Calculated properties

zinc-blende GaAs (F-43m), Zn on Ga's site next to a vacancy of Ga, in the lowest form on its migration path; DFT (r2SCAN) (remark: the pair may not be bound; a rival form or path lies close; an unsure charge correction; this method missed its lab check); Ω_rel for q = -4 with EF at the valence-band maximum: -11.4 Å^3; relaxation volume ΔV_rel of the -4 charge state, Fermi energy at the conduction band edge: -82.4 Å^3
diamond cubic Si (Fd-3m), Bi on Si's site next to Zn on Si's site, charge 0, spin 1/2, about Cs symmetry, nucleus: Bi with 3 Si at 2.61 to 2.63 Å and 1 Zn at 2.66 Å, part of the defect, 3.82 Å from the atom with the most spin; hybrid DFT (HSE06) (remark: probably depends on the cell's size; rough, as it's sensitive to the k-mesh; the isotropic part lacks core polarization); ²⁰⁹Bi hyperfine coupling, principal component smallest in absolute value: -60.2 MHz; second-largest-magnitude principal hyperfine constant of ²⁰⁹Bi: -87.0 MHz; ²⁰⁹Bi Azz (principal hyperfine value of largest magnitude): -87.8 MHz
near-interfacial V_O defect with one F atom added, a-ZrO2 on a-Al2O3, 0.9 Å into the amorphous Al2O3 from interface 1; hybrid DFT (HSE06) (remark: one site in one model); total spin magnetization in charge state +1: 0.00 μ_B; nearest-neighbour distance of the F atom (F–Al), q = +1: 1.753 angstrom; IAO partial charge on F (charge state +1): -0.53 e
4H-carborundum (P63mc), silicon-site magnesium adjacent to silicon-site beryllium, 4H polytype, charge -1, spin 1/2, on the hexagonal site of Si and the hexagonal site of Si, about C1 symmetry, nucleus: C with 3 Si at 1.86 to 1.91 Å, 5.5 Å from the atom with the most spin; DD-PBE0 on HSE06 geometries (remark: may be spin-contaminated); carbon-13 contact hyperfine coupling: -23.5 MHz; b(¹³C) (where A∥ = a + 2b): -14.4 MHz; spin density integrated over the atom's Voronoi cell: -0.154 electrons
α-cristobalite SiO2(101) with 4.9 single silanols per nm², band of the Hf-O stretch of O bonded to Ge and Hf (mixed with the Ge-O stretch of O bonded to Ge and Hf; one mode per cell) at the reacting site after the step Ge-O-H* + HfCl4 → Ge-O-HfCl3* + HCl (earlier: GeCl4 binds at O-H and loses Cl as HCl, then H2O replaces the grafted group's Cl with OH, releasing HCl (three times)), 1.6 nm² cell; rev-vdW-DF2 (remark: such values missed their lab check in r2SCAN+rVV10; the product may have lower forms); ν̃_harm: 531 cm^-1
S substituting for one Al atom at a depth of 2.9 Å in Al-terminated NiAl(100); rev-vdW-DF2 (remark: this method missed its lab check on pure metals; the clean slab may be magnetic; run without spin, though it may be magnetic); substitution energy of S for Al (S referenced to gas-phase H2S minus H2, Al to solid Al): 1.74 eV
amorphous In-Ga-Zn oxide (In:Ga:Zn = 3:1:2), Ga atom (bonded to 4 O; 3.57 Å from the defect) at an O vacancy holding one H (charge -1; as H on metal; the missing O was bonded to 1 In and 3 Zn; nearest metals Zn at 1.7 Å, Zn at 1.9 Å, In at 2.0 Å, Zn at 2.1 Å and Zn at 3.3 Å); HSE06 on r²SCAN geometries (remark: such values missed their lab check; a learned potential made the glass; it may ionize in a larger cell; metals trap two of the electrons, and in HSE06 such forms are almost never as stable as charge +1); ⁷¹Ga QCC (C_Q): 16.3 MHz
reaction Pt(CH3)2(CO)2(g) + 5/2 O2(g) → Pt(s) + 2 CO2(g) + 2 CO(g) + 2 H2(g) + H2O(g); ωB97M(2) with measured sublimation enthalpies (remark: the same calculation in ωB97M-V missed its lab check); ΔrH(298 K): -10.15 eV
amorphous In-Zn oxide (In:Zn = 1:2), In atom (bonded to 4 O at 2.05 to 2.10 Å), defect-free, quenched sample 5; LAK on r²SCAN geometries (remark: such values missed their lab check, which had only other elements; a learned potential made the glass); ¹¹⁵In NQCC (C_Q): -208 MHz
Nb4N3 (I4/mmm), dissolved Fe, rich limits set by the pure elements or spontaneous vacancies, ignoring other compounds; RPBE on r²SCAN geometries (remark: the same calculation in r2SCAN missed its lab check); Nb-rich equilibrium activation enthalpy of diffusion via V_Nb, with its most stable site as the zero of energy: 4.39 eV; activation energy for Nb-vacancy-mediated diffusion at equilibrium under N-rich conditions, referenced to the most stable site: 3.02 eV
β-ZrF4(100) decorated with a single ZrF4 unit, ligand transfer F* + AlCl(CH3)2 → Cl* + AlF(CH3)2, which hands Cl to the added Zr atom (originally bonded to 6 F), 1.54 nm² cell; transition-state theory on HSE06-D3(BJ)//r²SCAN+rVV10 (remark: r2SCAN+rVV10 missed its lab check on barriers; a higher saddle may lie on the way; a lower path may exist; the products lie above the transition state; the saddle may be that of another motion); lg(k/s⁻¹) at 150 °C, reactant already adsorbed: 7.8; lg(k/s⁻¹) at 250 °C, reactant already adsorbed: 8.8; lg(k/s⁻¹) at 350 °C, reactant already adsorbed: 9.5
gas-phase dissociative ionization e⁻ + Mg(OH)(hfac) → Mg(hfac) + OH⁺ + 2 e⁻, hfac: hexafluoroacetylacetonato; PBE0-D3(BJ)//ωB97X-D3(BJ) (remark: not checked against measurements); thermodynamic threshold (T = 0 K): 17.53 eV
alpha-gallium mononitride, nitrogen-site phosphorus adjacent to gallium-site iron, charge +1, spin 2, about C3v symmetry, nucleus: P with 1 Fe at 2.22 Å and 3 Ga at 2.26 Å, part of the defect, 2.22 Å from the atom with the most spin; r²SCAN on HSE06 geometries (remark: may be spin-contaminated); spin density integrated over the atom's Voronoi cell: -0.125 electrons
aqueous SiF3-OSiH3 + OH⁻ reaction (Si–O cleavage, SiO2 cluster model), 2 further explicit waters, etchant at 1 mol/L, an alternative to the lowest path found, associative path; ωB97M-V/SMD//B3LYP-D4 (remark: this method missed its lab check; rough, as a constrained structure stands in for a saddle); largest free energy barrier at 25 °C measured from the reactants or any preceding minimum: 80.2 kJ mol⁻¹
a Ga dangling bond (backed by three N) with Si in place of the Ga near the interface of SiO2 on the polar faces of Al0.25Ga0.75N, 0.5 Å into the Al0.25Ga0.75N from interface 1, the metal face, (0001), of Al0.25Ga0.75N against SiO2; HISS (remark: one site in one model; a metastable level in HSE06; the carrier is trapped on other atoms nearby; the same calculation in HSE06 missed its lab check); ε(0/-1) − E_VBM, Al0.25Ga0.75N: 4.03 eV
amorphous Ga-Zn mixed oxide with a molar Ga-to-Zn ratio of 5:1, O atom (bonded to 2 Ga and 2 Zn at 1.86 to 2.16 Å), defect-free, quenched sample 8; LAK on r²SCAN geometries (remark: such values missed their lab check; a learned potential made the glass); C_Q (e²qQ/h) of ¹⁷O: 2.40 MHz
bare m-HfO2(-111) surface with HCl added (3.1 per nm²), recoil ejection of HfCl from the surface, kick along the outward normal to the group HfCl as a whole, which has 5 Hf-O bonds to the surface and whose Hf lies 2.47 Å below the highest atom, 1.31 nm² cell at 0 K, one trajectory after a recoil of 25.35 eV; r²SCAN molecular dynamics; HfClO2 exit angle relative to the normal as it clears the surface: 36 degrees; lateral kinetic energy of HfClO2 as it clears the surface: 1.06 eV; rotation-vibration kinetic energy of the HfClO2 fragment as it breaks free of the surface: 2.09 eV; E_kin of the slab at the instant the ejected HfClO2 clears the surface: 3.48 eV; maximum atomic displacement in the slab as the HfClO2 clears the surface: 1.31 angstrom
amorphous In-Ga mixed oxide with a molar In-to-Ga ratio of 3:1, O atom (neighbours Ga at 1.91 Å (which has 4 O), Ga at 2.06 Å (5 O), In at 2.24 Å (6 O), In at 2.30 Å (5 O); 2.44 Å from the defect) at an O vacancy (charge 0; the missing O was bonded to 2 In and 1 Ga; nearest metals In at 1.9 Å, In at 2.1 Å, Ga at 2.1 Å, In at 3.4 Å and In at 3.5 Å); r²SCAN ΔSCF (remark: not checked against measurements; a learned potential made the glass; it may ionize in a larger cell); O 1s core-level binding energy shift relative to the O average in the defect-free film: 0.13 eV
non-crystalline InGaZnO4 carrying 6.9 OH per nm² of surface, surface O atom (bonded to Ga, and to Hf of the adsorbate; 0.6 Å below the adsorbate-free surface's top heavy atom) beside the adsorbed product of the step O-H* + O-Hf(NMe2)3* → (O)2Hf(NMe2)2* + HNMe2 (earlier: Hf(NMe2)4 binds at O-H and loses NMe2 as HNMe2), coverage 0.86 per nm²; r²SCAN ΔSCF on r²SCAN+rVV10 geometries (remark: its lab check passed, but had no case like this; one small patch, and a learned potential made the glass; the surface is metastable, as it has a lower form; the product may have lower forms); O 1s core-level binding energy (CLBE, from the surface's pre-adsorption vacuum level, aligned to one measured peak): 534.34 eV; binding energy offset of the oxygen 1s photoemission peak from the substrate's own peak: -0.21 eV; O 1s initial-state shift vs. the substrate line: -0.66 eV; final-state term of ΔEB(O 1s) relative to the substrate peak: 0.45 eV
amorphous In-Ga-Zn-O (In:Ga:Zn = 2:3:1), O atom (neighbours Ga at 1.82 Å (which has 4 O), Zn at 1.94 Å (4 O), In at 2.13 Å (5 O)), defect-free, quenched sample 5, 1 eV broadening, energy scale calibrated to ZnO's measured peak; r²SCAN with a full core hole (remark: not checked against measurements; a learned potential made the glass); O K-edge σ_abs at peak 1 of 2: 0.97 Mb; O K-edge absorption cross section at the 2nd of 2 peaks: 0.95 Mb
elementary step cyclo[C(CHCH3)CHCHCHCH]* + O* -> cyclo[C(CHCH2)CHCHCHCH]* + OH* on the Rh(100) surface; rev-vdW-DF2 (remark: a lower path, on which other bonds change too, may exist); length of the breaking C-H bond in the transition state: 1.34 angstrom; H-O bond length in the transition state (forming bond): 1.23 angstrom; abs(ν_imag) at the TS, rigid slab: 1250 cm^-1; net adsorbate charge at the transition state from Bader analysis: -0.73 e; change in forward activation energy on including zero-point energy: -0.12 eV
amorphous In-Ga-Zn-O (In:Ga:Zn = 2:1:3), Ga atom (neighbours O at 1.86, 1.89, 1.89 and 1.93 Å; H at 1.82 Å; nearest metal Zn at 2.87 Å; 1.82 Å from the defect) at an O vacancy with two H 3.6 and 3.9 Å away (charge +2; as one H on metal and a hydroxyl; the missing O was bonded to 1 In and 3 Zn; the metals nearest to the vacant site are Zn at 1.7 Å, Zn at 2.2 Å, Zn at 2.2 Å, In at 2.5 Å and Zn at 3.0 Å); r²SCAN ΔSCF (remark: not checked against measurements; a learned potential made the glass; without the cell's charged background, about 0.2 eV higher per unit of positive charge); Ga 2p core-level binding energy shift relative to the Ga average in the defect-free film: -0.05 eV
amorphous In-Ga mixed oxide with a molar In-to-Ga ratio of 1:5, O atom (bonded to 3 Ga; 3.27 Å from the defect) at interstitial H (charge +1; as a hydroxyl; nearest metals Ga at 2.3 Å, Ga at 2.5 Å, Ga at 2.5 Å, Ga at 2.7 Å and Ga at 3.2 Å); HSE06 on r²SCAN geometries (remark: such values missed their lab check; a learned potential made the glass); C_Q (e²qQ/h) of ¹⁷O: 3.29 MHz
interstitial Cl in amorphous In2O3, at a site where it rests at charge -1 as a chloride ion, with Cl bonded to In at 2.46 Å, In at 2.93 Å, Fermi level at the conduction band minimum, against ½Cl2; DD-PBE0 (remark: a learned potential made the glass; not checked against measurements; one site in one model; includes a lasting rearrangement of the glass); E_form, charge state -1: -0.30 eV
2H-WS2 (P63/mmc), C on S's site, 2H polytype, at the measured lattice, charge -2, C3v symmetry, local vibrational mode: the highest of 3, 2-fold degenerate; hybrid DFT (HSE06); ν_harm: 650 cm^-1
protolytic elimination of HCl from SnH2Cl2 + H2 to form SnH3Cl in the gas phase; ωB97M-V//ωB97X-D3(BJ) (remark: this method missed its lab check on activation energies); ΔH‡(298 K) relative to separated reactants on the singlet surface: 175.6 kJ mol⁻¹
aqueous TaO(OH)2-OTaO(OH)2 + HF2⁻ reaction (Ta–O cleavage, Ta2O5 cluster model), 3 further explicit waters, etchant at 1 mol/L, a path on which the metal first binds the new group; LC-ωPBE-D3(BJ)/SMD//B3LYP-D4 (remark: this method missed its lab check; the metal has fewer neighbors than in many solids, so may react far more easily than its film; the metal may hold too few waters; ωB97M-V's barriers on metals are below measured ones; forms with a further bridge, which can be much lower, were left out); largest free energy barrier at 25 °C measured from the reactants or any preceding minimum: 67.5 kJ mol⁻¹; log₁₀(k_TST/s⁻¹) per bond (25 °C, [etchant] = 1 M): 1.0
amorphous In-Ga-Zn-O (In:Ga:Zn = 1:1:2), O atom (bonded to 1 In, 1 Ga and 2 Zn; 3.60 Å from the defect) at an O vacancy holding one H (charge -1; as H on metal; the missing O was bonded to 1 In and 3 Zn; nearest metals Zn at 1.7 Å, In at 1.8 Å, Zn at 2.2 Å, Zn at 2.5 Å and Zn at 3.5 Å); HSE06 on r²SCAN geometries (remark: such values missed their lab check; a learned potential made the glass; it may ionize in a larger cell; metals trap two of the electrons, and in HSE06 such forms are almost never as stable as charge +1); C_Q (e²qQ/h) of ¹⁷O: -2.23 MHz
monoclinic zirconium(IV) oxide (P21/c), zirconium-site yttrium adjacent to zirconium-site lanthanum, charge -1, spin 1/2, about C1 symmetry, nucleus: Zr with 7 O at 2.02 to 2.37 Å, 2.08 Å from the atom with the most spin; hybrid DFT (HSE06) (remark: this charge is never the stable one; the isotropic part is numerically unsure by about 3 MHz; the isotropic part lacks core polarization); isotropic ⁹¹Zr HFCC: 15.8 MHz
substitutional Hf on the W site in amorphous Ni55W45, mean over sites; PBEsol on r²SCAN geometries (remark: not checked against measurements; a learned potential made the glass; only 1 site gave a value; sites were chosen for an easy hop of the host's atom); E_bind to an adjacent W vacancy (> 0 for attraction): 0.33 eV; energy barrier for hopping into an adjacent W vacancy: 0.37 eV
diamond(100)-(2×1):H, one H per dimer carbon atom, etch step (*C)2(*CH)CH + H2O(g) → (*C)2(*CH)C(OH) + H2(g) (H2O replacing H), 1.01 nm² cell; r²SCAN+rVV10; Δμ⊥ per cell (initial surface → TS, outward positive): -0.43 e Å; change in outward dipole moment per cell after the reaction step and removal of any gaseous product, relative to the surface before the step: -0.05 e Å
amorphous In-Ga mixed oxide with a molar In-to-Ga ratio of 1:2, Ga atom (bonded to 4 O; 3.72 Å from the defect) at an O vacancy (charge +2; the missing O was bonded to 1 In and 2 Ga; nearest metals Ga at 2.0 Å, Ga at 2.3 Å, In at 2.5 Å, Ga at 2.9 Å and Ga at 3.1 Å); LAK on r²SCAN geometries (remark: such values missed their lab check; a learned potential made the glass); ⁷¹Ga QCC (C_Q): -29.1 MHz